Simulation summary

Within HSE06 + SOC, Hg0.0625Zn0.1875Mg0.75S0.5625Se0.4375/Cd0.5Mg0.5Se, coherently strained to (001)-oriented InP is found to have a band offset CBM(second layer) − CBM(first layer) of -0.423 eV, a band offset VBM(first layer) − VBM(second layer) of -0.326 eV, a calculated energy gap of the first layer of 3.08 eV and a calculated energy gap of the second layer of 2.33 eV.
Within r2SCAN+rVV10, Fm-3m Ca(100) on R-3m Ba3Nb2O8(01-12), fit 2 is found to have a minimum interfacial distance of 2.22 Å and a dipole-induced potential shift at the interface of 1.74 eV.
Fm-3m CoSi2(111) on Fm-3m ZrO2(111), fit 2 was studied in r2SCAN+rVV10 with HSE06 band edges (remark: this method failed a lab check: a barrier's change between two metals on one substrate), where its n-type Schottky barrier height equals 1.05 eV and its p-type Schottky barrier height equals 3.95 eV.
bilayer Ta2PdTe6 was studied in r2SCAN+rVV10 (remark: this method failed a lab check: work of separation), where its separation energy per unit area equals 0.351 J/m².